Calculated properties

the decomposition of adsorbed SiHBr2 to adsorbed SiBr2 and adsorbed H on the silicon-terminated (10-11) face of hexagonal MoSi2 was studied in optB88-vdW//rev-vdW-DF2 (remark: the same calculation in rev-vdW-DF2 missed its lab check; the surface itself rearranges; a bond is so stretched that an adsorbate may be little more than its pieces; no saddle, as the path falls straight to the products), where its energy of the proposed path's top above the adsorbed reactant equals 0.13 eV.

the elementary step Ru(CH2CHCHCH2)(CO)3* → Ru(CO)3* + CH2CHCHCH2* over Ru(0001) in the presence of 7.5 preadsorbed NH species per nm² (supercell area of 1.59 nm²) was studied in r²SCAN+rVV10//rev-vdW-DF2 (remark: the same calculation in rev-vdW-DF2 missed its lab check on clean surfaces' barriers; a ligand is bound by another atom than usual; the layer has a lower arrangement that the search missed; no saddle, and the path may rise further), where its energy of the proposed path's top above the adsorbed reactant equals 1.28 eV.

Within rev-vdW-DF2, the reaction NiCp(NO)* → Ni(NO)* + (Cp)* on Al-terminated NiAl(100) (remark: this method missed its lab check; an adsorbate's ring lies on the surface, and has nearly left its metal; it probably has a faster way to split; no saddle, and the path may rise further) is found to have an energy of the proposed path's top above the adsorbed reactant of 0.28 eV.